compound & method & remark & result \\
\hline
film of a-Ga0.7La0.3O1.5 on GaN & r2SCAN with hybrid band edges & a learned potential made the glass & ΔEv (barrier for holes from GaN into Ga0.7La0.3O1.5) 0.934 eV \\
PtSi on Si(111), with Zr segregated at the interface & r2SCAN with HSE06 band edges & this method failed its lab check & Ec − EF at the interface 0.48 eV; EF − Ev at the interface 0.64 eV \\
Fm-3m Ag(110)/Pnma MoO3(100) stack & r2SCAN+rVV10 & this method failed a lab check: work of separation & work of separation W_sep 0.80 J/m² \\
P-3m1 Mg(OH)2(0001)/Fm-3m Ni(111) stack & r2SCAN+rVV10 & an idealized interface; this method failed its lab check & ion-clamped inverse interfacial capacitance Ci⁻¹ 0.6 m²/F; additional equivalent oxide thickness (EOT) with clamped ions 0.2 Å \\